Within HISS, one added water molecule (whole or as two hydroxyls) in amorphous In-Ga-Zn oxide (In:Ga:Zn = 2:1:3) (at a site beside a void where it rests at charge 0 as two hydroxyls, with O bonded to Zn at 2.08 Å, In at 2.20 Å, In at 2.30 Å, and O bonded to Zn at 2.00 Å, Zn at 2.01 Å, Zn at 2.31 Å) (remark: a learned potential made the glass; not checked against measurements, and a related check on crystals missed; one site in one model; includes a lasting rearrangement of the glass) is found to have an energy difference ΔE (two hydroxyls minus intact molecule) of -0.57 eV.

Within RPBE, InP (space group F-43m) ((111)[11-2] shear at a constant hydrostatic pressure of 4 GPa, other stress components relaxed, stress and strain relative to the hydrostatic state) is found to have a true shear stress at a shear strain of 1.4% of 0.33 GPa, a true shear stress at a shear strain of 3.5% of 0.79 GPa, a true shear stress at a shear strain of 7% of 1.47 GPa, a true shear stress at a shear strain of 10.5% of 2.04 GPa, a true shear stress at a shear strain of 14% of 2.51 GPa and a true shear stress at a shear strain of 17.5% of 2.89 GPa.

the hydrolytic cleavage of the Si-Si bond of Si(SiH3)2(OH)-SiH3 in liquid water (cluster model for Si) (1 further explicit water, in pure water, direct path with no adduct) was studied in ωB97M-V/SMD//B3LYP-D4 (remark: this method missed its lab check), where its Gibbs free energy barrier at 25 °C (largest rise from the reactants or any preceding minimum) equals 130.4 kJ/mol and its log10 of the pseudo-first-order Eyring rate constant per bond in s⁻¹ at 25 °C in pure water equals -10.1.

Within r²SCAN + dilute-defect thermodynamics, YSi (space group Cmcm) (0.2 at.% excess Si) (remark: this method missed its lab check on diffusion in compounds; a lower path may exist) is found to have an effective diffusion activation energy along [100] at 300 °C, Si vacancy mechanism, sum of formation and migration energies of 7.64 eV, a total effective activation energy Q_a for diffusion parallel to the a axis by the Si antisite/vacancy defect pair at 300 °C, sum of formation and migration terms of 2.00 eV, a total effective activation energy along a for diffusion by vacancy pairs (divacancies) at 300 °C, formation plus migration of 5.47 eV and an E_a,eff(Si_i, ∥a, 300 °C), formation plus migration of 3.03 eV.

a free-standing HfO2 slab (parent phase: polar orthorhombic Pca21, orientation: (010), cation layers: 6) (polar along c, peroxide formed by adding 2 O to each face of the 26 Å² cell) was studied in HSE06 on r²SCAN+rVV10 geometries (remark: this method missed its lab check; the k-mesh can miss a band edge), where its bulk-referenced IP of the surface with the higher vacuum energy equals 10.47 eV and its ionization energy from the bulk VBM at the surface with the lower vacuum level equals 9.03 eV.

the exchange reaction ZrCl4(g) + AlI3(g) → ZrCl3I(g) + AlClI2(g) was studied in r²SCAN-D4//ωB97X-D3(BJ) (remark: not checked against measurements), where its ΔH of reaction at 298 K equals 3.1 kJ/mol.

Within BEEF-vdW on rescaled rev-vdW-DF2 geometries, Ge substituting for one Al atom in the top layer of Al/Rh-terminated RhAl(110) (remark: the same calculation in rev-vdW-DF2 missed its lab check on pure metals) is found to have a substitutional formation energy E_form (Ge supplied by solid germanium, Al removed to solid aluminum) of 0.36 eV and an energy change on moving the impurity to this site from an equivalent site 4.3 Å below the surface of -1.24 eV.

The reaction AsH3(g) → AsH2* + H* (dissociative adsorption) at the two atoms of one dimer (bare Si and bare Si) on clean Si(001)-2×1, with one Ga atom just under the site (2.36 nm² cell) was studied in rev-vdW-DF2//r²SCAN+rVV10 (remark: not checked against measurements; the adsorbed state is at another site), where its reactant adsorption energy (negative if bound) equals -0.84 eV.

Within HSE06 ΔSCF on r²SCAN+rVV10 geometries, a C atom (in C4H10O2Si; bonded to 2 H, O and C; one of 2 alike) of the adsorbed product of the step O-H* + O-Si(OEt)3* → (O)2Si(OEt)2* + EtOH (earlier: Si(OEt)4 binds at O-H and loses OEt as EtOH) on OH-terminated amorphous SiO2 (4.1 OH nm⁻²) (surface coverage 0.69 nm⁻²) (remark: not checked against measurements; one small patch, and a learned potential made the glass; the surface is metastable, as it has a lower form; the product may have lower forms) is found to have a core-level C 1s binding-energy shift (relative to C bonded to 2 H, O and C in gaseous Si(OEt)4) of 0.23 eV.

the gas-phase reaction ZrCl3(hfac) → ZrCl3 + hfac (hfac: hexafluoroacetylacetonato) was studied in a collision-limit estimate on PBE0-D3(BJ) (remark: not checked against measurements), where its common logarithm of an upper bound on the high-pressure-limit rate constant in s⁻¹ at 200 °C equals -32.8, its common logarithm of an upper bound on the high-pressure-limit rate constant in s⁻¹ at 300 °C equals -23.5 and its common logarithm of an upper bound on the high-pressure-limit rate constant in s⁻¹ at 400 °C equals -16.9.

Within PBE0-D3(BJ)/SMD//B3LYP-D4, the oxidation of the Si–Ge bond in the SiGe cluster model Si(GeH3)(OH)2-GeH3 by H2O2 in aqueous solution (extra explicit H2O: 3, etchant: 1 mol/L, reaction type: multistep oxidation) (remark: this method missed its lab check; ωB97M-V's barriers for Ge and SiGe are far above those from measured etch rates) is found to have a Gibbs free energy barrier at 25 °C (largest rise from the reactants or any preceding minimum) of 82.2 kJ/mol and a log₁₀(k_TST/s⁻¹) per bond (25 °C, [etchant] = 1 M) of -1.6.

adsorbed BH3 on a bare α-Al2O3 (0001) surface (0.73 intact molecules per nm²) was studied in r²SCAN+rVV10, where its shortest adsorbate–surface H–Al distance equals 1.72 Å, its shortest adsorbate–surface B–O distance equals 1.56 Å and its largest adsorption-induced change in B-H bond length equals 0.131 Å.

Within HSE, interstitial H near the interface of amorphous HfO2 on amorphous SiO2 (2.3 Å into the amorphous SiO2 from interface 2, bonded to 1 O at charge +1, bonded to 1 Si at charge -1) (remark: one site in one model; a metastable level; includes a wider rearrangement of the stack; the H stays a proton, with its electrons on the stack's own atoms; not converged with the cell's size; this method missed its lab check) is found to have a (0/-1) charge transition level above the VBM of amorphous HfO2 of 2.36 eV, a depth of the (0/-1) defect level below the conduction band edge of amorphous HfO2 of 3.20 eV, a (0/-1) charge transition level above the VBM of amorphous SiO2 of 2.85 eV and a depth of the (0/-1) defect level below the conduction band edge of amorphous SiO2 of 4.62 eV.

Within a mean-field microkinetic model on rev-vdW-DF2 (worse than guessing on published processes), Mo growth on Mo(110) by thermal ALD with alternating pulses of Mo(acac)3 and Si2H6 (doses: 10 Pa for 2 s then 100 Pa for 10 s, with 5 s purges, acac: acetylacetonate) (remark: this model missed its lab check; the precursor already loosens a ligand as it lands; the model has no sink for the precursor's carbon, so any that stays limits growth; no growth of Mo, with solid SiO2 favoured; that may be false, as this functional puts deposition too far uphill) is found to have a net Mo gain per ALD cycle at a substrate temperature of 100 °C of 0.00 atoms/nm², a net Mo gain per ALD cycle at a substrate temperature of 200 °C of 0.00 atoms/nm² and a net Mo gain per ALD cycle at a substrate temperature of 300 °C of 0.00 atoms/nm².

One H2O molecule in glassy Ta2O5 (transition-state structure in the ring of 6 Ta and 6 O forming one cell's limiting constriction, whose centre lies 0.98 Å from the nearest atom of the undistorted network, shortest contact 1.75 Å from guest H to host O) was studied in r²SCAN+rVV10 (remark: a learned potential made the glass; bonds of the glass change; for the intact gas, which may also react with the glass; a lower path may be missing; the top is approximate, as no saddle converged), where its maximum guest harmonic frequency in the frozen-host approximation equals 3690 cm⁻¹, its harmonic vibrational frequency of the guest's 2nd highest mode with the glass atoms frozen equals 3430 cm⁻¹, its 3rd highest harmonic frequency of the guest (host atoms fixed) equals 1600 cm⁻¹, its rigid-host harmonic frequency ω of guest mode 4 (in descending order of frequency) equals 710 cm⁻¹, its rigid-host harmonic frequency ω of guest mode 5 (in descending order of frequency) equals 650 cm⁻¹ and its rigid-host harmonic frequency ω of guest mode 6 (in descending order of frequency) equals 470 cm⁻¹.

the Σ3 (55-1)/(117) [1-10] asymmetric tilt grain boundary in rhodium, fcc phase was studied in r²SCAN, where its nearest-neighbor Rh-Rh distance (shortest) equals 2.58 Å.